TaNb<sub>3</sub>N<sub>4</sub> [No. 25] was studied in MACE-MPA-0+D3(BJ) (machine-learned potential), where its formation energy from the elements equals -1.1 eV atom⁻¹.

TiCoAl2 [P4/mmm] was studied in PET-OMat-S (machine-learned potential), where its formation energy from the elements equals -0.4 eV atom⁻¹.

PbSrHfZrO<sub>6</sub> [No. 216] was studied in MACE-MPA-0 (machine-learned potential), where its formation energy from the elements equals -3.0 eV atom⁻¹.

CaFeOS [Cmc21] was studied in vdW-DF-cx (remark: doubtful: it includes the strain energy of another functional's geometry), where its formation energy from the elements equals -1.8 eV atom⁻¹.

Within PET-OMat-S (machine-learned potential), Au<sub>3</sub>Sb<sub>2</sub>Sn [No. 65] is found to have a formation energy from the elements of 0.0 eV atom⁻¹.

GaI<sub>3</sub>O<sub>9</sub> [No. 173] was studied in PW91 (remark: doubtful: it includes the strain energy of another functional's geometry), where its formation energy from the elements equals -0.5 eV atom⁻¹.

Within PBE, Ta<sub>2</sub>S<sub>5</sub> [No. 139] is found to have a formation energy from the elements of -0.5 eV atom⁻¹.

VSe<sub>4</sub> [No. 15] was studied in LDA, where its formation energy from the elements equals -0.4 eV atom⁻¹.

SnMoTe4 [P3m1] was studied in PET-OMAD-S (machine-learned potential) (remark: doubtful: it includes the strain energy of another functional's geometry), where its formation energy from the elements equals 0.0 eV atom⁻¹.

MoTaN<sub>2</sub> [No. 194] was studied in MACE-MPA-0 (machine-learned potential), where its formation energy from the elements equals -0.7 eV atom⁻¹.

Within SevenNet-l3i5 (machine-learned potential), LaWSb<sub>3</sub> [No. 57] is found to have a formation energy from the elements of -0.4 eV atom⁻¹.

AuBiH<sub>4</sub> [No. 65] was studied in vdW-DF-cx (remark: doubtful: it includes the strain energy of another functional's geometry), where its formation energy from the elements equals 0.5 eV atom⁻¹.

SiGe [No. 8] was studied in optB88-vdW (remark: doubtful: it includes the strain energy of another functional's geometry), where its formation energy from the elements equals 0.0 eV atom⁻¹.

LiTlGe [No. 186] was studied in PBEsol, where its formation energy from the elements equals -0.1 eV atom⁻¹.

Within PBEsol, La5Bi3 [P63/mcm] is found to have a formation energy from the elements of -0.9 eV atom⁻¹.

LaCo<sub>4</sub>B [No. 191] was studied in PBE, where its formation energy from the elements equals -0.2 eV atom⁻¹.

Ga<sub>4</sub>Se<sub>3</sub>Te<sub>3</sub> [No. 6] was studied in PBE (remark: doubtful: it includes the strain energy of another functional's geometry), where its formation energy from the elements equals -0.4 eV atom⁻¹.

Zr<sub>2</sub>CSi [No. 166] was studied in PBEsol, where its formation energy from the elements equals -0.8 eV atom⁻¹.

Within PBE, In2Al2AsSb3 [Pmm2] is found to have a formation energy from the elements of -0.2 eV atom⁻¹.

Within PBEsol, Ru6GeAs [R-3m] is found to have a formation energy from the elements of 0.2 eV atom⁻¹.

Within MACE-MPA-0 (machine-learned potential), Mo<sub>2</sub>Fe<sub>2</sub>NiSi<sub>4</sub> [No. 156] is found to have a formation energy from the elements of -0.1 eV atom⁻¹.

Within PBEsol, a nanosheet of ScNbN<sub>2</sub>Br<sub>2</sub> is found to have a formation energy from the elements of -1.5 eV atom⁻¹.

Within PBEsol, SrFe2ZrO6 [Imm2] is found to have a formation energy from the elements of -2.2 eV atom⁻¹.

W4Se3Te5 [P3m1] was studied in rev-vdW-DF2, where its formation energy from the elements equals -0.2 eV atom⁻¹.